Calculated properties

gas-phase reaction e + MoBr3 → MoBr2 + Br⁺ + 2e | ωB97M-V//ωB97X-D3(BJ) (remark: not checked against measurements) | thermochemical threshold at 0 K 14.90 eV
dissociative electron ionisation of isolated TaF5(CO) (products: TaF5, CO⁺, 2 e⁻) | ωB97M-V//ωB97X-D3(BJ) (remark: not checked against measurements) | thermochemical threshold at 0 K 14.60 eV
the gas-phase dissociative ionization e⁻ + RhS2 → RhS⁺ + S + 2 e⁻ | r2SCAN-D4//ωB97X-D3(BJ) (remark: not checked against measurements; a ground state's spin is unsure; a species has a lower, rearranged form) | thermochemical threshold at 0 K 11.96 eV
dissociative electron attachment to gas-phase C2H yielding H⁻ and C2, parent molecule: ethynyl radical | CCSD(T)//ωB97X-D3(BJ) (remark: not checked against measurements) | thermochemical threshold at 0 K 4.15 eV